Calculated properties

- Ag2CdSnSe3S (Pc), temperature: 300: Boltzmann equation in r2SCAN+rVV10 mean width of the phonons, as a share of their frequency, in r2SCAN with dispersion forces at 300 K 9.5 %
- ZrNi4P2 (P4_2/mnm): r2SCAN formation energy -0.85 eV per atom
- (041) Nd2Pt3Sn5 surface (Cmc2_1): r2SCAN surface energy 0.87 J/m²
- MoAlGe (Fdd2): r2SCAN shear modulus 107 GPa, Young's modulus 267 GPa
- orthorhombic ErVO3: derived from displacements and Berry phases for the dielectric response (r2SCAN+U) lowest polar vibration 130 cm⁻¹
- BaTa2O6 (P-31m): r2SCAN lattice thermal conductivity along a at 300 K by the Boltzmann equation in r2SCAN 3.78 W/(m K), lattice thermal conductivity along b at 300 K by the Boltzmann equation in r2SCAN 3.78 W/(m K), lattice thermal conductivity along c at 300 K by the Boltzmann equation in r2SCAN 1.81 W/(m K), free path beyond which half of the heat is carried at 300 K by the Boltzmann equation in r2SCAN 12.0 nm, mean lattice thermal conductivity with one isotope of each element at 300 K by the Boltzmann equation in r2SCAN 3.13 W/(m K), share of the heat-carrying phonons' scattering that is by four-phonon collisions at 300 K by the Boltzmann equation in r2SCAN 16.8 %
- La4Ge2Bi (I-42d): r2SCAN, from the optical spectrum plasma energy of the free electrons 1.46 eV
- Mg2ZnS3 (Cc): HSE06 lattice thermal conductivity in its best direction at 300 K by the Boltzmann equation in HSE06 13.92 W/(m K)
- Au (gold) (Fm-3m): r2SCAN density 18.65 g/cm³, energy above competing phases 2 meV/atom, cohesive energy 3.42 eV/atom, states at Fermi level 0.27 per eV per atom; vs observed: density = 19.3 g/cm³ (pure), cohesive energy = 92 kcal/mol (at 0 K)
- SrFeIrO6 (P312): Boltzmann equation in r2SCAN share of the lattice thermal conductivity that is tunnelling between modes at 300 K by the Boltzmann equation in r2SCAN 3.13 %, mean width of the phonons, as a share of their frequency, at 300 K by the Boltzmann equation in r2SCAN 1.66 %
- tetragonal hafnium(IV) oxide: r2SCAN (remark: without LO-TO splitting) highest zone-center phonon 676 cm⁻¹; vs observed: HfO2 (monoclinic, P21/c): highest zone-centre phonon = 774 cm⁻¹ (highest Raman-active mode, Raman spectroscopy)
- shandite-type Ni3Sn2S2 (R-3m): r2SCAN magnetic moment 0.00 μB per atom
- CsCl-type IrGa: time-dependent r2SCAN main peak of electron energy loss by TDDFT 24.5 eV
- (100) orthorhombic Ag8SiS6 surface: r2SCAN (remark: perhaps lowered by a distortion) surface energy 0.39 J/m²
- Ca8Mg (I4/mmm): r2SCAN with the coupling to phonons Sommerfeld coefficient γ in r2SCAN, with any correction for spin-orbit coupling 25.85 mJ/(mol K²)
- ZnHfO3 (R3c): r2SCAN density 8.40 g/cm³, energy above competing phases 70 meV/atom, cohesive energy 6.14 eV/atom